Simulation summary

## HP3-SiS2(101), terminated by half a layer of S, with S and Si beneath, from the bulk band edges
HSE06 results
electron affinity: 4.35 eV

## Sr3Nb2O8(01-15) (R-3m), O-terminated, with 2 O beneath, from the bulk band edges
HSE06 results
electron affinity: 1.59 eV

## C8H4ClN2OTl (P21/c), (012) surface, ending in H over 2 H (out of TlH2), Tl (out of TlH2) and C, from the bulk band edges
r2SCAN+rVV10 results
electron affinity: 2.67 eV

## chalcopyrite MgSiAs2(110), As-terminated, with MgSi beneath, from the bulk band edges
HSE06 results
electron affinity: 3.70 eV

## two-layer pseudowollastonite (CaSiO3) (C2/c), (11-1) face, O-terminated, with SiO, O and Ca beneath, from the bulk band edges
HSE06 results
electron affinity: 1.58 eV

## K3SmAs2S8(11-1) (C2/c), K-terminated, with half a layer of K and 3 S beneath, from the bulk band edges
r2SCAN+rVV10 results
remark: 4f levels left out
electron affinity: 2.47 eV

## Cu2AlBSe4(110) (I-4), Se-terminated, with CuAl beneath, from the bulk band edges
HSE06 results
electron affinity: 3.18 eV

## cubic PbTiO3(310) (Pm-3m), terminated by half a layer of O, with PbTiO beneath, from the bulk band edges
HSE06 results
electron affinity: 3.08 eV

## GdCu2O4(110) (C2/c), terminated by half a layer of Cu, with GdO beneath, from the bulk band edges
r2SCAN results
electron affinity: 4.88 eV

## DyPS4(112) (I41/acd), S-terminated, with half a layer of S and S beneath, from the bulk band edges
HSE06 results
remark: 4f levels left out
electron affinity: 4.06 eV

## Hf2Pt2InSb(101) (I-42d), Pt-terminated, with HfSb beneath, from the bulk band edges
r2SCAN results
electron affinity: 3.48 eV

## Ba3In(BO3)3(10-11) (R-3), terminated by half a layer of InO2, with 2 O beneath, from the bulk band edges
HSE06 results
electron affinity: 1.57 eV

## Ca3Ge2As4 (P21/c), (10-1) surface, ending in Ge over Ge and CaAs2, from the bulk band edges
r2SCAN results
electron affinity: 3.31 eV

## FeIn(AsO4)2 (I-4m2), (100) surface, ending in 2 O over FeInAs2O4, from the bulk band edges
r2SCAN+U results
electron affinity: 5.74 eV

## AgCuCdSiS4 (I-4), (001) surface, ending in Cu (out of AgCu) over 2 S, from the bulk band edges
HSE06 results
electron affinity: 3.70 eV

## FeIn(BO3)2 (R-3), (10-14) surface, ending in O over O and FeInB2O2, from the bulk band edges
r2SCAN+U results
electron affinity: 4.98 eV

## Mg3BiSb(01-11) (P3m1), Sb-terminated, with Mg beneath, from the bulk band edges
HSE06 results
electron affinity: 4.64 eV

## Mg2GaVN4(100) (Pmn21), terminated by half a layer of Mg2N2, with GaVN2, Mg2N2 and GaVN2 beneath, from the bulk band edges
HSE06 results
electron affinity: 1.66 eV

## Mg6NiO8 (Fm-3m), (100) surface, ending in O over Mg4O2, from the bulk band edges
r2SCAN+U results
electron affinity: 3.85 eV

## La7Mo7O30(11-20) (R-3), O-terminated, with O and La beneath, from the bulk band edges
r2SCAN+U results
electron affinity: 4.04 eV

## CrPS4(001) (C2/m), terminated by 2 S, with S beneath, from the bulk band edges
r2SCAN+rVV10 results
electron affinity: 4.83 eV

## Nb2Pd3S8(100) (Pbam), S-terminated, with Pd, S, S, Nb and S beneath, from the bulk band edges
r2SCAN results
electron affinity: 4.88 eV

## Mg2VO3(10-10) (P-3m1), MgO-terminated, with VO beneath, from the bulk band edges
HSE06 results
electron affinity: 1.36 eV

## beta-NaAlO2(010), O-terminated, with NaAl beneath, from the bulk band edges
r2SCAN results
electron affinity: 2.00 eV